DFT results

## amorphous SiO2 surface with 1.4 free OH/nm², etch step (*O)3Si(OH) + HF(g) → (*O)2SiF(OH) + *OH (HF breaking the Si-O back bond, with a neighbouring group of the surface as the proton's relay), at the Si that starts bonded to O at 1.62, O at 1.64, O at 1.64 and O at 1.66 Å, whose 1.64 Å bond breaks, 1.45 nm² cell
r2SCAN+rVV10 results
remark: this method missed its lab check on barriers; one patch of a glass that a learned potential made; one site of one small amorphous model; other bonds change too; the surface is metastable, as it has a lower form
Ea (from the adsorbed state): 1.53 eV
TS energy relative to isolated reactants: 0.88 eV
reverse barrier height: 2.01 eV

## bare β-Si3N4(0001), etch step *Si + *NH2 + HBr(g) → *Si-Br + NH3(g) (HBr turning NH2 into NH3; once the site has reacted with 2 HBr), 1.50 nm² cell
RPBE//r2SCAN+rVV10 results
remark: not checked against measurements; the surface is metastable, as it has a lower form
Ea (from the adsorbed state): 0.68 eV
TS energy relative to isolated reactants: 0.46 eV
Ea,rev (from adsorbed products): 1.92 eV

## stepped H-covered Si(001)-(2×1) with SB steps of the rebonded type, reaction SiH3(g) + H* → SiH4(g) (abstraction by a radical) at a surface Si atom that is rebonded to a step, 4.73 nm² cell
HSE06-D3(BJ)//r2SCAN+rVV10 with a ωB97M-V cluster correction results
remark: r2SCAN+rVV10 missed its lab check on barriers; a barrierless path may exist; the surface has already gained unpaired spins
Ea from the adsorbed state: 0.60 eV

## otherwise adsorbate-free Ge(001)-(2×1), reaction Ga(CH3)2* → GaCH3* + CH3* (decomposition of an adsorbed fragment; the group's CH3 moves to a surface Ge atom that is three or more bonds from its site, and its Ga atom bonds to a surface Ge atom that is two bonds from its site) at the two atoms of one dimer (Ge-Ga(CH3)2 and Ge-CH3), 2.56 nm² cell
rev-vdW-DF2//r2SCAN+rVV10 results
remark: r2SCAN+rVV10 missed its lab check on barriers; may be too high, as neighbouring dimers tilt alike at a saddle
activation energy Ea: 0.48 eV
activation energy of the reverse reaction: 0.70 eV

## otherwise H-terminated diamond(001)-(2×1) surface, reaction H(g) + F* → HF(g) (abstraction by a radical) at a surface C atom, a neighbouring C bears H, 1.01 nm² cell
ωB97M-V//r2SCAN+rVV10 results
remark: r2SCAN+rVV10 missed its lab check on barriers
Ea from the adsorbed state: 1.18 eV
ETS relative to separated reactants: 1.22 eV
Ea,rev (from adsorbed products): 2.20 eV
ΔE‡_overall, largest rise from any state to a subsequent one, desorption step included: 1.22 eV